Computed values

| formula | space group | system | functional | remark | E_surf [J/m²] |
|---|---|---|---|---|---|
| BaSrAlTaO6 | F-43m | (110) surface | r²SCAN | - | 1.37 |
| Ta₃Ru₈Al₅ | No. 123 | (001) face | r²SCAN | - | 2.80 |
| Ba₂SiH₄ | No. 44 | (310) face | r2SCAN+rVV10 | - | 0.38 |
| LiCe₂Os₃ | No. 12 | (001) face, alt. termination | r²SCAN | - | 1.11 |
| CdGeN₂ (cadmium germanium nitride) | No. 122 | (102) face | r²SCAN | - | 1.72 |
| ZnSi2N2 | Cmc21 | (100) surface | r²SCAN | may be polar | 1.29 |
| ordered Mg₀.₇₅Cd₀.₂₅S | No. 221 | (110) face | r2SCAN+rVV10 | - | 0.82 |
| RaLaYSnOS | P4/nmm | (001) surface | r2SCAN+rVV10 | - | 0.37 |
| Al₃BC₃ | No. 161 | (011̄8) face | r²SCAN | - | 2.06 |
| Mg₃Pt | No. 194 | (0001) face | r²SCAN | - | 0.92 |
| Cs3CaSn2Br9 | Ima2 | (211) surface | r2SCAN+rVV10 | - | 0.25 |
| CuBeAlO4 | Pnma | (010) surface | r2SCAN+U | may be polar | 1.69 |
| TiSiSe | No. 129 | (001) face | r²SCAN | - | 0.09 |
| Fe₂ZrSi | No. 225 | (311) face, nonmagnetic calculation | r²SCAN | - | 2.69 |
| TlVCl₃ | No. 194 | (101̄0) face | r2SCAN+rVV10 | - | 0.20 |
| η-carbide-type Ti₃Cr₃O | - | (110) face, nonmagnetic calculation | r²SCAN | - | 2.66 |
| Ca₂Mo₃O₈ | No. 2 | (010) face | r2SCAN+U+rVV10 | - | 1.07 |
| SrZrN₂ | No. 194 | (202̄1) face | r²SCAN | may be polar | 1.33 |
| Ti₅Re₃OsPd | No. 6 | (101) face | r²SCAN | - | 2.92 |
| CuO | P21/c | (010) surface | r2SCAN+U+rVV10 | - | 1.31 |
| Ti6Ru6OsAl | C2/m | (100) surface | r²SCAN | - | 3.08 |
| Mg6Ni13Rh3Si7 | R3m | (10-17) surface, no spin | r²SCAN | - | 1.94 |
| LaNiC₂ (lanthanum nickel carbide) | No. 38 | (100) face, nonmagnetic calculation | GGA-PBEsol | - | 1.58 |
| Ti₅NbC₄ | No. 12 | (001) face | r²SCAN | - | 2.26 |
| LiRh₄In₅ | No. 65 | (010) face | r2SCAN+rVV10 | - | 1.24 |
| WC-type molybdenum mononitride | - | (101̄0) face | r²SCAN | - | 1.72 |
| Th₅N₆H₂ | No. 166 | (0001) face | r²SCAN | - | 0.50 |
| Mg3Sc2GeS4 | Cm | (40-1) surface | r²SCAN | - | 0.55 |
| Sr2YPaO6 | P21/c | (11-2) surface | r²SCAN | - | 1.16 |
| PrNi₄Ru | No. 65 | (041) face | r²SCAN | - | 1.98 |
| L10 NbIr | - | (100) face | GGA-PBEsol | - | 3.04 |
| V₅Mn₄Fe₂ | No. 166 | (101̄1) face | r²SCAN | - | 2.44 |